Computed values

TlCuCd2Sb2Se6 (space group I-42m); r2SCAN; density ρ 5.87 g/cm3; formation energy with respect to competing phases 7 meV/atom; atomization energy per atom 2.83 eV atom⁻¹